With r2SCAN, we obtain for F_i at the 30° P-core Shockley partial in indium phosphide in F-43m, cubic (Burgers vector 1/6⟨112⟩, line along ⟨110⟩, glide plane (111), core structure: glide set, with its core atoms paired along the line, one defect per 16.7 Å of line) a distance from F to its nearest atom (in the bulk, charge -1) of 2.41 Å and a Löwdin charge of F (in the bulk, charge -1) of -0.54 e.

Calculations on C-site F at the 90° Si-core Shockley partial in silicon carbide in F-43m, cubic (Burgers vector 1/6⟨112⟩, line along ⟨110⟩, glide plane (111), core structure: glide set, with the double-period reconstruction, one defect per 12.3 Å of line) with r2SCAN (remark: an electronic state is unsure) yield a distance from F to its nearest atom (at the core, charge +1) of 1.71 Å, a Löwdin charge of F (at the core, charge +1) of -0.43 e, a distance of its best site from the core's centre (charge +1) of 0.8 Å and an excess Voronoi volume of its best site in the clean core (charge +1) of 2.5 %.